Calculated properties

formula & system & theory & remark & log₁₀ of the Arrhenius prefactor for desorption of the gaseous reaction product, in s⁻¹, at 250 °C & log10 of the rate coefficient for desorption of the gaseous product in s⁻¹ at 250 °C \\
\hline
a-Si₃N₄ slab terminated by NH₂ (4.3 nm⁻²) and NH (4.3 nm⁻²) & reaction N-H* + HBpin → N-B(pin)* + H2 (HBpin = pinacolborane), 1.16 nm² surface unit cell, gas-phase pressure of 10 Pa & transition-state theory on r²SCAN+rVV10 & not checked against measurements; its edge-sharing tetrahedra may be unusually reactive; one patch of a glass that a learned potential made; the slab has a lower form & 12.3 & 12.6 \\
amorphous SiO₂ with 4.1×10¹⁴ OH/cm² & reaction O-H* + Si3H8 → O-SiH(SiH3)2* + H2, 1.45 nm² surface unit cell, gas-phase pressure of 10 Pa & transition-state theory on r²SCAN+rVV10 & not checked against measurements; one patch of a glass that a learned potential made; the slab has a lower form & 12.1 & 12.5 \\